| Crystal | Case | Theory | Remark | Arrhenius activation energy for reaction from the adsorbed state (250 °C) [eV] | log10 of the first-order rate constant for reaction of the adsorbed species, in s⁻¹, at 250 °C | Base-10 logarithm of the reactive sticking coefficient, 250 °C |
|---|---|---|---|---|---|---|
| a-SiO2 (4.1 OH/nm²) | reaction [C4H9O3P]H* + HfCl4 → [C4H9O3P]HfCl3* + HCl at a full inhibitor layer of butylphosphonic acid (bound by BuPO3H2 + OH* → PC4H10O3* + H2O; 3.4 per nm²), surface cell area 1.45 nm², p = 10 Pa | transition-state theory on ωB97M-V//r²SCAN+rVV10 | not checked against measurements; an unconfirmed saddle; one patch of a glass that a learned potential made; the slab has a lower form; with estimated vibrations | 0.97 | 3.8 | 0.0 |